Computed values

Si substituting for Ti in a stack of amorphous Al$_{2}$O$_{3}$ sandwiched between TiN(001) electrodes, with 5.2 nm⁻² of excess O, 1.0 Å from the electrode's outer plane at interface 1, at a site bonded to 5 N + 1 O, 8.6×10¹³ per cm² by LAK (remark: one site in one model; the defect moves or rebonds away from this site; another form of the defect shifts it differently; only its sign was checked against measurements) -> ΔΦ$_{e}$, positive for increasing effective work function -0.25 eV
amorphous InGaZnO$_{4}$ slab bearing 6.9 OH per square nanometer of surface, band of the O-H stretch of hydrogen-bonded OH bonded to Sn (one mode per cell) at the reacting site after the step O-SnMe3* + H2O → O-SnMe2(OH)* + CH4 (earlier: SnMe4 binds at O-H and loses Me as CH4), 1.2 nm² cell by r²SCAN+rVV10 (remark: not checked against measurements; one small patch, and a learned potential made the glass; the product may have lower forms) -> I$_{IR}$ per cell (E ⊥ surface) 14 km/mol
wurtzite AlN, O-on-N substitution next to a Si-on-Al substitution (O$_\text{N}$–Si$_\text{Al}$), charge +1, spin 1/2, about Cs symmetry, nucleus: N with 1 Si at 1.78 Å and 3 Al at 1.92 to 1.95 Å, 1.78 Å from the atom with the most spin, mean of 2 alike by DD-PBE0 on HSE06 geometries (remark: this charge is never the stable one) -> ¹⁴N isotropic hyperfine coupling constant 22.7 MHz, nitrogen-14 anisotropic hyperfine parameter (A∥ − a)/2 2.86 MHz, ¹⁴N nuclear quadrupole coupling constant 1.03 MHz, net spin within the atom's Voronoi cell 0.060 electrons
interstitial H near SiO$_{2}$-covered polar faces of Al$_{0.25}$Ga$_{0.75}$N, 3.4 Å into the Al0.25Ga0.75N from interface 1, the metal face, (0001), of Al0.25Ga0.75N against SiO2, bonded to 1 N at charge +1, bonded to 2 Al + 1 Ga at charge -1 by HISS (remark: one site in one model; its depth differs with its charge; the same calculation in HSE06 missed its lab check) -> thermodynamic charge transition level ε(+1/-1) referenced to the Al$_{0.25}$Ga$_{0.75}$N valence band maximum 3.24 eV
amorphous In-Zn oxide (In:Zn = 2:1), In atom (with a share of the trapped electrons; neighbours O at 2.12, 2.15, 2.18 and 2.20 Å; nearest metal In at 2.77 Å; 4.55 Å from the defect) at interstitial H (charge -1; as a hydroxyl; nearest metals In at 2.5 Å, Zn at 2.5 Å, In at 2.6 Å, In at 2.7 Å and In at 3.0 Å) by DFT-r2SCAN (remark: not checked against measurements; a learned potential made the glass; it may ionize in a larger cell; metals trap two of the electrons, and in HSE06 such forms are almost never as stable as charge +1; without the cell's charged background, about 0.2 eV higher per unit of positive charge; with the core hole its sign may differ) -> initial-state In 1s core-level shift (CLS) from the mean In binding energy in the defect-free film 0.07 eV, change in the atom's initial-state In 1s binding energy on introducing the defect 0.43 eV
amorphous In-Ga oxide (In:Ga = 2:1), Ga atom (bonded to 6 O; 3.55 Å from the defect) at an O vacancy (charge +2; the missing O was bonded to 2 In and 1 Ga; nearest metals In at 2.2 Å, In at 2.2 Å, Ga at 2.9 Å, In at 3.1 Å and Ga at 3.2 Å) by DFT-r2SCAN (remark: such values missed their lab check; a learned potential made the glass) -> ⁷¹Ga C_Q 18.4 MHz, asymmetry parameter of the nuclear quadrupole interaction 0.49
4H-SiC, O-on-C substitution next to a Ti-on-Si substitution (O$_\text{C}$–Ti$_\text{Si}$), 4H polytype, charge -1, Cs symmetry by DFT-r2SCAN -> average distance between the defect O atom and 2 neighboring Si atoms 1.686 angstrom, total magnetic moment (spin contribution) 1 μB
gaseous Al(NH3), name: amminealuminium by binary-encounter-Bethe (BEB) theory on G0W0 levels//ωB97X-D3(BJ) (remark: not checked against measurements; a structure keeps a stray imaginary mode) -> electron energy at the ionization cross section maximum 43 eV
elementary step *SiFI$_{2}$ → *SiFI + *I on the Ni/Si-terminated (010) facet of NiSi in the cell setting with b < a < c by RPBE//rev-vdW-DF2 (remark: not checked against measurements) -> reaction energy with each species adsorbed separately -0.89 eV
the product complex of the gas-phase protolysis CrO2Cl2 + N2H4 → CrO2(NH2NH)Cl + HCl, singlet by ωB97X-D3(BJ) (remark: spin-contaminated) -> Cr-Cl internuclear distance for the bond broken in going from reactants to products 3.89 angstrom, Cr-Cl Mayer bond order (bond broken by the reaction) 0.03, H-N internuclear distance for the bond broken in going from reactants to products 2.97 angstrom, H-N Mayer bond order (bond broken by the reaction) 0.00, chromium–nitrogen distance for the bond that the reaction forms 1.91 angstrom, bond order (Mayer) of the Cr–N bond formed on going from reactants to products 0.66
HfO$_{2}$ (No. 29), C-on-O substitution next to a C-on-O substitution (C$_\text{O}$–C$_\text{O}$), charge +1, at a 4-fold site of O, C1 symmetry, atom: one of the defect's two C, with 1 C, 4 Hf and 2 O as neighbours by DFT-r2SCAN -> ω$_{E}$ (stiffest axis, all other atoms clamped) 1145 cm⁻¹, Einstein wavenumber along the intermediate principal axis (all other atoms fixed) 671 cm⁻¹, single-atom vibrational frequency in the softest direction with all other atoms frozen 377 cm⁻¹
substrate-free MoS$_{2}$ monolayer with sulfur vacancies on 1/16 of its top-face S sites and adsorbed CO$_{2}$, coverage 0.72 per nm², intact by r²SCAN+rVV10 (remark: not checked against measurements) -> E$_{ads}$ (negative for stable adsorption) -0.21 eV
OH-terminated α-cristobalite SiO$_{2}$(101) with 4.9 single Si-OH groups per nm², band of the bend of OH bonded to In and Si (one mode per cell) at the reacting site after the step O-SiMe3* + InMe3 → O-InMe2* + SiMe4 (earlier: SiMe3(NMe2) binds at O-H and loses NMe2 as HNMe2), 1.6 nm² cell by r²SCAN+rVV10 (remark: such values missed their lab check in r2SCAN+rVV10; the product may have lower forms) -> harmonic frequency ω 1080 cm⁻¹, harmonic frequency of the deuterated isotopologue (D replacing H) 815 cm⁻¹
amorphous In-Ga-Zn oxide (In:Ga:Zn = 3:2:1), O atom (neighbours Ga at 1.84 Å (which has 4 O), Zn at 2.14 Å (6 O), In at 2.27 Å (5 O), In at 2.31 Å (6 O); 3.29 Å from the defect) at an O vacancy (charge +2; the missing O was bonded to 2 In, 1 Ga and 1 Zn; nearest metals Zn at 2.5 Å, In at 2.8 Å, Ga at 2.8 Å, In at 3.3 Å and In at 3.5 Å) by r²SCAN with a full core hole (remark: such values missed their lab check; a learned potential made the glass; includes a lasting rearrangement of the glass) -> O K-edge NEXAFS onset shift referenced to the same atom without the defect -0.12 eV, centre-of-gravity shift of the O K-edge absorption spectrum with respect to the same atom in the defect-free cell 0.10 eV
monoanion [Ti(C$_{3}$H$_{2}$O$_{4}$)$_{2}$(OH)(H$_{2}$O)]⁻ in water solution, octahedral, singlet, ligand bound by 4 carboxyl O; ligand, in any protonation state: malonate by B3LYP-D4/C-PCM with no outer waters -> distance from the most positive H to its bonded O atom 0.971 angstrom, zero-point vibrational energy 385.3 kJ mol⁻¹, CN(Ti) 6
zinc-blende SiGe, Mn interstitial defect (Mn$_\text{i}$), an ordered alloy, charge 0, spin 3/2, about C3v symmetry, nucleus: Si with 4 Ge at 2.40 Å, 4.59 Å from the atom with the most spin, mean of 6 alike by r²SCAN on HSE06 geometries (remark: the ground state is unsure) -> net spin within the atom's Voronoi cell -0.002 electrons
O_i in a-Ga-Zn-O (Ga:Zn = 5:1) by HSE06 (relaxed in HSE06) (remark: a learned potential made the glass; not checked against measurements, and a related check on crystals missed) -> standard deviation of the effective electron-electron correlation energy U across sites 0.42 eV
Si-N cleavage reaction in silicon nitride wet etching by aqueous HF$_{2}$⁻ (model cluster Si(NH$_{2}$)$_{2}$(OH)-NHSiH$_{3}$), no further explicit waters, etchant at 1 mol/L, associative path by ωB97M-V/SMD//B3LYP-D4 (remark: this method missed its lab check; probably overstates the barrier, as another protonated group would leave first; with so few waters the barrier may be far off; ωB97M-V's Si-N barriers are far below those from measured etch rates) -> ΔG‡(25 °C, largest rise from reactants or any earlier minimum) 70.1 kJ mol⁻¹, lg(k/s⁻¹) per bond from Eyring theory at 25 °C and c(etchant) = 1 mol/L 0.5
h-BN, O-on-N substitution next to a H interstitial defect (O$_\text{N}$–H$_\text{i}$), at the measured lattice, charge +1, spin 1/2, about Cs symmetry, nucleus: O with 3 B at 1.47 to 1.55 Å, part of the defect, 2.21 Å from the atom with the most spin by DFT-HSE06 -> PAW-sphere p spin population of the atom 0.030 electrons
Pbcn-phase Hf$_{0.5}$Zr$_{0.5}$O$_{2}$ supercell with substitutional doping of 6.25 Al per 100 cations and 3.12 Cl per 100 anions, stress-free, one quasi-random Hf15Zr15Al2O62Cl2 cell by r²SCAN+rVV10 (remark: not checked against measurements) -> relative energy (polar Pca2_1 phase = 0) 38.8 meV per formula unit
p(2×2) buckled-dimer reconstruction of clean Ge(100), band of the Mo-Cl stretch of Cl bonded to Mo (one mode per cell) at the reacting site after the step MoO2Cl2 → MoO2Cl* + Cl*, 1.3 nm² cell by r²SCAN+rVV10 (remark: the product may have lower forms) -> d$_{avg}$ of the bonds involved in the stretching mode 2.260 angstrom, bond-projected interatomic force constant in Cartesian coordinates 14.2 eV/Å²
subsurface P migration toward the (111) surface of Pt, 2.1 P atoms/nm², from its most stable site up to 2.15 Å deep to that on the surface by BEEF-vdW on rescaled rev-vdW-DF2 geometries (remark: not checked against measurements; the highest saddle may be that of a move along the surface) -> overall ΔE‡ (no ZPE correction) 0.57 eV
second transition state in the aqueous cleavage of the Si-O bond of Si(OH)F2-OH by HF2⁻, 3 further explicit waters, etchant at 1 mol/L, associative path; at this point: 2 H transfers by ωB97M-V/SMD//B3LYP-D4 -> WBI(Si–O_leaving) 0.74, IAO charge on the central Si atom 2.01 e, net atomic charge of the leaving O from IAO population analysis -0.95 e
an extra In atom in amorphous TiO2, Fermi level at mid-gap by DD-PBE0 on r²SCAN geometries (remark: not checked against measurements; a learned potential made the glass) -> lowest-energy charge state 3 e